Simulation summary

r²SCAN predicts that CrMn2Co (space group P4/mmm, no. 123) has a mean net atomic charge of Cr from Bader analysis of 0.22 e, a mean net atomic charge of Mn from Bader analysis of 0.16 e and a mean net atomic charge of Co from Bader analysis of -0.53 e.
r²SCAN gives Sr2Ag3Zn5 (space group P-4m2, no. 115) a mean net atomic charge of Sr from Bader analysis of 1.40 e, a mean net atomic charge of Ag from Bader analysis of -0.53 e and a mean net atomic charge of Zn from Bader analysis of -0.24 e.
r²SCAN gives NiCuAs6 (space group C2/m) a mean net atomic charge of Ni from Bader analysis of 0.13 e, a mean net atomic charge of Cu from Bader analysis of 0.25 e and a mean net atomic charge of As from Bader analysis of -0.06 e.
r²SCAN+rVV10 gives K2NaRhCl6 (space group P-3m1, no. 164) a mean net atomic charge of K from Bader analysis of 0.89 e, a mean net atomic charge of Na from Bader analysis of 0.87 e, a mean net atomic charge of Rh from Bader analysis of 0.99 e and a mean net atomic charge of Cl from Bader analysis of -0.61 e.